Computed values

Formula	Space group	System	Method	Remark	Result
AlCuRu	F-43m	+3% (111) biaxial strain	r²SCAN	-	strain energy 7.570 meV atom⁻¹; ⟨σ∥⟩ (tension positive) 2.792 GPa
ordered CuIn0.5Ga0.5O2	P-3m1	under an applied pressure of 3 GPa	GGA-PBEsol	-	volumetric change -2.090 %
Ga2InP3	Imm2	-	GGA-PBEsol	-	calculated energy gap 1.21 eV
InAu2Sb3	Imm2	-	PET-MAD-S 1.6 (machine-learned potential)	without LO-TO splitting	highest Γ-point phonon frequency 172 cm-1